First-principles data

A W-on-Mg substitution (W_Mg) in B3 magnesium selenide (site fraction 1/27) was studied in PBEsol, where its total spin moment per cell equals 4 Bohr magnetons and its largest on-site spin moment equals 2.239 Bohr magnetons. Within mBEEF, the (100) surface of Al6AsSb5 in C2 (12.9 Å film) is found to have an electron affinity χ of 4.3 eV. Within PBEsol, a Hf-on-Zr substitution (Hf_Zr) (8-fold site) in Zr5Si3N in P63/mcm (site fraction 1/20) is found to have a substitutional energy of 0.1 eV. Within r²SCAN, the neutral S vacancy (V_S) (next to 1 Cd, 2 Mg and 1 Zn) in MgCdZnS3 in Cm (calculated in a cell of 36 atoms) is found to have a mean outward NN displacement Δr around the defect of -0.269 Å and a largest displacement of a host atom of 0.797 Å. Sr2Sn in Pnma was studied in SOGGA, where its theoretical Eg (direct) equals 0.185 eV. Ir2Cu2S5O in P1 was studied in SevenNet-l3i5 (machine-learned potential), where its Debye temperature from elastic constants equals 224.0 K. A Pb-on-Bi substitution (Pb_Bi) in Sr3Pd4Bi2Sb2 in P-3m1 (site fraction 1/8) was studied in PET-OMat-S (machine-learned potential), where its substitutional energy equals -0.1 eV. Ag2TlAlS4 in I-4 was studied in r²SCAN, where its a equals 5.830 Å and its lattice constant c equals 10.98 Å. The neutral K vacancy (V_K) (site 1 of 2) in RbK2LaI6 in R3 (vs. pure elements, 30 atoms/cell) was studied in SCAN+rVV10 (remark: doubtful: it includes the strain energy of another functional's geometry), where its defect formation energy equals 4.7 eV. Within r²SCAN, a Cu-on-Mn substitution (Cu_Mn) in Mn4Al13Si4 in I-4m2 (site fraction 1/8) (remark: doubtful) is found to have a N(E) within ~0.4 eV of EF of 0.380 states/eV per atom and a spin polarisation near the Fermi level of 11.67 %. CoPt8 in I4/mmm was studied in MACE-MPA-0 (machine-learned potential), where its enthalpy of formation equals 0.0 eV/atom. A Co-on-Cu substitution (Co_Cu) in Y2CuTe in P21/m (site fraction 1/8) was studied in r²SCAN, where its a equals 4.092 Å, its b lattice parameter equals 4.371 Å, its lattice constant c equals 11.59 Å, its doped-site bond distance d_avg, averaged over the 9 nearest neighbours equals 2.833 Å and its lattice volume change on a per-atom basis equals -0.150 %.